ReTa in #65 | DFT-PBE | lowest zone-center optical phonon frequency (negative if imaginary) 137.1 1/cm
MoO9S2 in #123 | DFT-PBEsol | lowest zone-center optical phonon frequency (negative if imaginary) -539.9 1/cm
B4MoTh in #65 | DFT-r2SCAN | lowest zone-center optical phonon frequency (negative if imaginary) 127.9 1/cm
AsCd2Li2N in #160 | PET-OMat-S (machine-learned potential) | lowest zone-center optical phonon frequency (negative if imaginary) 69.65 1/cm
CuIn2 in #164, pressurized to 2 GPa | PET-MAD-S 1.6 (machine-learned potential) | lowest zone-center optical phonon frequency (negative if imaginary) 64.15 1/cm
ordered Ti0.5Zr0.5Si in #26 | MACE-MPA-0 (machine-learned potential) | lowest zone-center optical phonon frequency (negative if imaginary) 126.2 1/cm
cristobalite-like boron orthophosphate | DFT-PBEsol | lowest zone-center optical phonon frequency (negative if imaginary) 225.3 1/cm
calcium selenate (CaSeO4) in #63, keeping the CaSO4 lattice | DFT-PBEsol | lowest zone-center optical phonon frequency (negative if imaginary) 32.71 1/cm
rhombohedral potassium niobium oxide in #160, uniaxially strained by -1.6% along [11-20] | DFT-PBE | lowest zone-center optical phonon frequency (negative if imaginary) 170.7 1/cm
BiI6Sb, two-dimensional crystal | DFT-PBEsol | lowest zone-center optical phonon frequency (negative if imaginary) 26.25 1/cm
CoCuZr2 in #6 | SevenNet-l3i5 (machine-learned potential) | lowest zone-center optical phonon frequency (negative if imaginary) 78.87 1/cm
Fe3Pd in #12 | EAM (force field) | lowest zone-center optical phonon frequency (negative if imaginary) 80.36 1/cm
rutile zinc difluoride, biaxial ε∥ = +0.8%, (001) plane | PET-OMAD-S (machine-learned potential) | lowest zone-center optical phonon frequency (negative if imaginary) -53.72 1/cm
HfNi2Sb2Sr in #160 | SevenNet-0 (machine-learned potential) | lowest zone-center optical phonon frequency (negative if imaginary) 70.34 1/cm
wurtzite ZnSe in P63mc | DFT-PBEsol | lowest zone-center optical phonon frequency (negative if imaginary) 53.09 1/cm
MoTi in #65, uniaxially strained by -0.5% along [010] | EAM (force field) (remark: doubtful: it relaxed to a cell whose proportions differ from the given one's by over 8%) | lowest zone-center optical phonon frequency (negative if imaginary) 118.0 1/cm